First-principles data

Formula; Symmetry; Case; Method; Remark; Energy of the lowest plasmon for the best-conducting or the mean polarisation [eV]
PtThSi; I41md; -; r2SCAN, for the best-conducting or the mean polarisation; -; 15.14
BaCu2Sn2; C2/m; -; r2SCAN, for the best-conducting or the mean polarisation; -; 11.71
SnAlBa; P-6m2; -; r2SCAN, for the best-conducting or the mean polarisation; above a zero of ε1 at 0.76 eV that is too damped to count; 10.78
CuBaGeF; P4/nmm; wavelength: 633, thickness: 10; PBEsol, for the best-conducting or the mean polarisation; -; 1.33
Zr2Se; Pnnm; -; r2SCAN, for the best-conducting or the mean polarisation; above a zero of ε1 at 1.19 eV that is too damped to count; 19.38
AlAgGe; Ama2; wavelength: 633, thickness: 10; PBEsol, for the best-conducting or the mean polarisation; -; 14.59
Ni2SrGe; Cmcm; -; r2SCAN, for the best-conducting or the mean polarisation; above a zero of ε1 at 4.54 eV that is too damped to count; 12.18
Ca3Li2N6; P63/mcm; -; r2SCAN+rVV10, for the best-conducting or the mean polarisation; -; 3.95